HSE06 with spin-orbit coupling run on MgBeSn2As4 (I-4) finished: computed band-gap energy = 1.15 eV
r2SCAN meta-GGA run on KAg11V12F72 (C2/m) finished: computed band-gap energy = 1.16 eV
HSE06 hybrid DFT run on PSe (Pbcn) finished: computed band-gap energy = 1.62 eV
evGW0 run on α-SrCN2 finished: computed band-gap energy = 6.21 eV
HSE06 hybrid DFT run on BaSr2MgSi2O8 (P-3m1) finished: computed band-gap energy = 6.66 eV
r2SCAN meta-GGA run on Cu2SiSeS2 (Imm2) finished: computed band-gap energy = 0.50 eV
HSE06 hybrid DFT run on Sr4Sn11WO16 (P1) finished: computed band-gap energy = 1.20 eV
HSE06 hybrid DFT run on K2SrTh2Mo6O24 (P-1) finished: computed band-gap energy = 4.15 eV
G0W0 with spin-orbit coupling run on Mg2ZnSe2S (Cmc21) finished: computed band-gap energy = 4.19 eV
r²SCANh run on Ag8Ge3SiSe4S8 (Cm) finished: computed band-gap energy = 1.60 eV
r2SCAN meta-GGA run on HfOsGe (P-62m) finished: computed band-gap energy = 0.00 eV
HSE06 hybrid DFT run on Mg8ZnIr7F48 (R-3) finished: computed band-gap energy = 0.00 eV
r2SCAN meta-GGA run on SrO2 (Immm) finished: computed band-gap energy = 2.66 eV
r2SCAN meta-GGA run on Co2FeGe (P4/mmm) finished: computed band-gap energy = 0.00 eV
r²SCAN+U run on NaBeMnF5 (P-1) finished: computed band-gap energy = 4.26 eV
r2SCAN meta-GGA run on MnCoRu14 (P4/mmm) finished: computed band-gap energy = 0.00 eV